DFT results

Compound; System; Functional; Remark; Result
wurtzite CoO(0001) with 5.7 bridging OH per nm² (a model of cobalt's native oxide); "reaction [C2H5O]* + Ru(tmm)(CO)3 → [C2H5O]Ru(tmm)(CO)2* + CO (Ru(tmm)(CO)3 = tricarbonyl(trimethylenemethane)ruthenium) at a full inhibitor layer of ethanol (bound by EtOH + OH* → C2H5O* + H2O; 5.7 per nm²), less one molecule per cell,, 1.40 nm² cell"; rev-vdW-DF2//r2SCAN+rVV10; "not checked against measurements; from a constrained structure, not a true saddle; other bonds change too; this method nearly closes the oxide's gap"; "transition-state energy (relative to the separated reactants) 3.03 eV; activation barrier (from the adsorbed state) 3.33 eV"
bare TiN(100); "reaction [CH3O3S]* + MoO2Cl2 → Cl* + [CH3O3S]MoO2Cl* at a full inhibitor layer of methanesulfonic acid (bound by MeSO3H → CH3SO3* + ½ H2; 5.6 per nm²), 1.78 nm² cell, gas at 10 Pa"; transition-state theory on optB88-vdW//r2SCAN+rVV10; "not checked against measurements; from a constrained structure, not a true saddle; with estimated vibrations"; log10 of the reaction probability per collision (400 °C) -37.6
non-crystalline SiO2 with 4.1 surface OH groups per square nanometer; "reaction Mo(MeCp)(CO)2(NO) → Mo(MeCp)(CO)(NO)* + CO (Mo(MeCp)(CO)2(NO) = dicarbonyl(methylcyclopentadienyl)(nitrosyl)molybdenum) at a full inhibitor layer of acetic acid (bound by AcOH + OH* → C2H3O2* + H2O; 3.4 per nm²), less one molecule per cell,, surface cell area 1.45 nm²"; r2SCAN+rVV10; "an unconfirmed saddle; one patch of a glass that a learned potential made; the slab has a lower form"; "reacting Mo-O distance at the transition state 2.68 Å; reacting Mo-C distance at the transition state 2.72 Å"
non-crystalline HfO2 with 6.7 surface OH groups per square nanometer; "reaction O-H* + Hf(OiPr)4 → O-Hf(OiPr)3* + iPrOH (Hf(OiPr)4 = tetraisopropoxohafnium) at a full inhibitor layer of aniline (bound by aniline + OH* → C6H6N* + H2O; 4.2 per nm²), surface cell area 1.19 nm²"; r2SCAN+rVV10; "not checked against measurements; a surface atom is drawn up, over an unknown barrier; an unconfirmed saddle; one patch of a glass that a learned potential made"; "transition-state energy (relative to the separated reactants) 0.70 eV; shift of the transition-state energy by the inhibitor (inhibited less uninhibited surface, each at its best site) 3.38 eV"
bare Cu(111); "reaction Ru(EtCp)2 → Ru(EtCp)* + EtCp* (Ru(EtCp)2 = bis(ethylcyclopentadienyl)ruthenium) at a full inhibitor layer of (dimethylamino)dimethyl(octyl)silane (bound by SiMe2(nOct)(NMe2) → SiC12H28N* + ½ H2; 1.3 per nm²), 1.48 nm² cell, gas at 10 Pa"; transition-state theory on r2SCAN+rVV10; "not checked against measurements; a surface atom is drawn up, over an unknown barrier; from a constrained structure, not a true saddle; the final products' energy is unknown; with estimated vibrations"; "log10 of the net rate per site in s⁻¹, ignoring competing reactions (150 °C) -36.3; log10 of the net rate per site in s⁻¹, ignoring competing reactions (250 °C) -29.5; log10 of the net rate per site in s⁻¹, ignoring competing reactions (350 °C) -24.8"
amorphous MoO3 with 4.1 OH per nm² (a model of molybdenum's native oxide); "reaction Ru(tmm)(CO)3 → Ru(tmm)(CO)2* + CO (Ru(tmm)(CO)3 = tricarbonyl(trimethylenemethane)ruthenium) at a full inhibitor layer of pyridine (bound by pyridine → C5H4N* + H*; 2.0 per nm²), less one molecule per cell,, 1.46 nm² cell, gas at 10 Pa"; transition-state theory on rev-vdW-DF2//r2SCAN+rVV10; "not checked against measurements; from a constrained structure, not a true saddle; one patch of a glass that a learned potential made; with estimated vibrations"; log10 of the rate constant of the reaction from the adsorbed state in s⁻¹ (250 °C) -3.0
amorphous Si3N4 with 4.3 NH2 and 4.3 NH per nm²; reaction N-H* + Ir(MeCp)(chd) → N-Ir(MeCp)(chd·H)* (Ir(MeCp)(chd) = (1,3-cyclohexadiene)(methylcyclopentadienyl)iridium), 1.16 nm² cell; optB88-vdW//r2SCAN+rVV10; "r2SCAN+rVV10 missed its lab check on barriers; its edge-sharing tetrahedra may be unusually reactive; one patch of a glass that a learned potential made; the saddle may be that of another motion; the slab has a lower form"; "activation barrier (from the adsorbed state) 1.92 eV; transition-state energy (relative to the separated reactants) 0.84 eV"
Mo(110), with half a layer of O in threefold hollows (2×1); "MoO2Cl2 adsorbed on a full inhibitor layer of butanethiol (bound by BuSH → C4H9S* + ½ H2; 5.0 per nm²), less one molecule per cell,, 1.82 nm² cell"; transition-state theory on r2SCAN+rVV10; "not checked against measurements; the reference layer relaxed to a lower form; with estimated vibrations"; "Arrhenius activation energy of molecular desorption (400 °C) 0.53 eV; log10 of the prefactor of molecular desorption in s⁻¹ (400 °C) 16.4; log10 of the rate constant of molecular desorption in s⁻¹ (250 °C) 11.3; log10 of the rate constant of molecular desorption in s⁻¹ (400 °C) 12.5; log10 of the rate constant of molecular desorption in s⁻¹ (550 °C) 13.2"
bare Ru(0001); "reaction C8H17S* + H2 → OctSH + H* at a full inhibitor layer of 1-octanethiol (bound by OctSH → C8H17S* + ½ H2; 5.7 per nm²), 1.57 nm² cell"; RPBE//r2SCAN+rVV10; "r2SCAN+rVV10 missed its lab check on layers' densities and losses; a lower path may exist"; "transition-state energy (relative to the separated reactants) 1.19 eV; largest barrier from a minimum on the path itself 1.29 eV"
Cu2O(100) with 5.6 bridging OH/nm² (model of native copper oxide); "reaction O-H* + HfCl4 → O-HfCl3* + HCl at a full inhibitor layer of acetylacetone (enol) (bound by Hacac + OH* → C5H7O2* + H2O; 2.8 per nm²), less one molecule per cell,, 1.43 nm² supercell, gas pressure 10 Pa"; transition-state theory on HSE06-D3(BJ)//r2SCAN+rVV10; "not checked against measurements; the inhibitors move aside, over an unknown barrier; with estimated vibrations"; "Arrhenius activation energy of the reaction from the adsorbed state (250 °C) 1.27 eV; log10 of the rate constant of the reaction from the adsorbed state in s⁻¹ (250 °C) 0.9; log10 of the reverse rate constant in s⁻¹ (250 °C) 10.8; log10 of the reaction probability per collision (250 °C) 0.0"
clean tungsten (110) surface; "tris(cyclopentadienyl)lanthanum adsorbed on a full inhibitor layer of (dimethylamino)trimethylsilane (bound by SiMe3(NMe2) → SiC5H14N* + ½ H2; 2.0 per nm²), surface cell area 1.48 nm²"; r2SCAN+rVV10; it binds more strongly between the inhibitors; "shortest distance from the molecule's La to an inhibitor's C 3.03 Å; height of the precursor's La above the undisturbed layer's top heavy atom 2.4 Å; net Bader charge of the adsorbed molecule -0.03 e"
(0001) facet of hexagonal La2O3 bearing 10.0 hydroxyl (OH) groups per square nanometer; "reaction O-H* + HfCl4 → O-HfCl3* + HCl at a full inhibitor layer of aniline (bound by aniline + OH* → C6H6N* + H2O; 3.3 per nm²), less one molecule per cell,, 1.20 nm² supercell, gas pressure 10 Pa"; transition-state theory on rev-vdW-DF2//r2SCAN+rVV10; "not checked against measurements; from a constrained structure, not a true saddle; the slab has a lower form; the surface has many forms, and lower ones may exist; the true top may be higher; with estimated vibrations"; "Arrhenius activation energy of the reaction from the adsorbed state (250 °C) 0.60 eV; log10 of the rate constant of the reaction from the adsorbed state in s⁻¹ (250 °C) 9.2; log10 of the reaction probability per collision (250 °C) 0.0"
bare Cu(111) versus methylated amorphous SiO2 (a model of SiOCH), with 2.8 Si-CH3 and 1.4 OH per nm²; initial uptake of (benzene)(1,3-cyclohexadiene)ruthenium with no inhibitor, gas-phase precursor at a pressure of 10 Pa; transition-state theory on r2SCAN+rVV10 (no better than guessing on published processes); "this method missed its lab check on sticking probabilities; first steps on ideal surfaces, not a film's selectivity; one patch of a glass that a learned potential made; the limits are for a further step that takes 1 s or no time; the slab may have a lower form; this approach missed its lab check on selectivity; uptake on Cu(111) may be too high; uptake on SiOCH may be too low"; "lower limit of log10 of the uptake rate on Cu(111) over that on SiOCH (150 °C) 6.9; lower limit of log10 of the uptake rate on Cu(111) over that on SiOCH (250 °C) 5.9; lower limit of log10 of the uptake rate on Cu(111) over that on SiOCH (350 °C) 5.3; upper limit of log10 of the uptake rate on Cu(111) over that on SiOCH (150 °C) 9.3; upper limit of log10 of the uptake rate on Cu(111) over that on SiOCH (250 °C) 10.4; upper limit of log10 of the uptake rate on Cu(111) over that on SiOCH (350 °C) 11.2"
amorphous WO3 with 4.1 OH per nm² (a model of tungsten's native oxide), carrying the product of O-H* + Ru(dmbd)(CO)3 → O-Ru(CO)3(dmbd·H)*; reaction Ru(CO)3(dmbd·H)* + H2 → RuH(CO)3(dmbd·H)* + H* (with that H on an atom that held the fragment), 1.46 nm² supercell, gas pressure 10 Pa; transition-state theory on rev-vdW-DF2//r2SCAN+rVV10; "not checked against measurements; an unconfirmed saddle; one patch of a glass that a learned potential made; with estimated vibrations"; log10 of the rate constant of the reaction from the adsorbed state in s⁻¹ (250 °C) 0.1
adsorbate-free amorphous Al2O3; "reaction Ru(tmm)(CO)3 → Ru(tmm)(CO)2* + CO (Ru(tmm)(CO)3 = tricarbonyl(trimethylenemethane)ruthenium) at a full inhibitor layer of (dimethylamino)trimethylsilane (bound by SiMe3(NMe2) → SiC4H12N* + CH3*; 0.9 per nm²), surface cell area 1.11 nm²"; r2SCAN+rVV10; "not checked against measurements; one patch of a glass that a learned potential made"; reaction energy (from the separated reactants to the adsorbed products) 0.52 eV
clean cobalt (0001) surface; "reaction MoO2Cl2 → MoO2Cl* + Cl* at a full inhibitor layer of butylphosphonic acid (bound by BuPO3H2 → PC4H10O3* + ½ H2; 5.4 per nm²), surface cell area 1.47 nm²"; r2SCAN+rVV10; "not checked against measurements; the inhibitors move aside, over an unknown barrier"; reaction energy (from the separated reactants to the adsorbed products) 1.31 eV